DFT results

According to HSE06 at r2SCAN's lattice, the Si_Hf–Si_Hf pair in tetragonal HfSiO4 in I4_1/amd (charge +3, C1 symmetry, local vibrational mode: the 3rd highest of 4 found about its light atoms, in a phonon gap) (remark: its lab check passed, but had no case like this; further local modes may be missing) has a harmonic vibrational frequency of 751 1/cm.